With DFT (PBEsol), we obtain for Rb2Li2MgZnSe4 (No. 21) (remark: without LO-TO splitting) a maximum zone-center phonon frequency (no LO-TO splitting) of 420 cm^-1.
Calculations on Eu3Bi2 (No. 164) with HSE12s (remark: without LO-TO splitting) yield a maximum zone-center phonon frequency (no LO-TO splitting) of 100 cm^-1.
With GW (G0W0@r2SCAN), we obtain for Th3P4-type Ti3N4 (No. 220) a computed bandgap of 0.86 eV. As measured, Ti3N4 (phase not stated) has an optical gap of 0.93 eV.
With r2SCAN+D3(BJ), we obtain for InGa7Se6S2 (No. 156) (+2% strain applied along the [11-20] axis) an average volume per atom of 24.6 A^3/atom.
With SevenNet-0 (machine-learned potential), we obtain for Y2C3N6 (No. 12) a formation enthalpy of -0.88 eV per atom.
Calculations on VAg3Au (No. 63) with AM05 (remark: not the ground state; doubtful) yield a near-Fermi-level density of states (DOS, window half-width ≈ 0.4 eV) of 0.742 states/eV per atom.
Calculations on PdInNiSn2 (P3m1) (on the lattice of PdAuNiSn2) with HSE06 hybrid DFT yield a near-Fermi-level density of states (DOS, window half-width ≈ 0.2 eV) of 0.332 states/eV per atom.
Calculations on Ca2PtB (R3m) with DFT (PBEsol) (remark: doubtful) yield a mean magnitude of the group velocity on the Fermi surface of 3.318 10⁵ m/s and a (ρλ)_c of 27.44 10⁻¹⁶ Ω m².